compound & case & method & remark & distance from the attacked Si to the leaving O [Å] & distance from the attacked Si to the molecule's Br [Å] & distance from the molecule's Br to the transferred H [Å] & distance from the leaving O to the transferred H [Å] \\
\hline
porous low-k organosilicate glass (SiCOH) with two methyl groups per three Si atoms (simulated as Si₂₇C₁₈O₄₅H₅₄) & reaction Si-O + HBr → Si-Br + H-O of one molecule with one Si-O bond, at one 1.63 Å bond picked for a low product, with the attacked Si bonded to 3 O and 1 C, and the leaving O to 2 Si at an angle of 151° to the bond, at the transition state & r2SCAN+rVV10 & the glass is a bond-switching model & 1.92 & 2.55 & 2.18 & 0.99 \\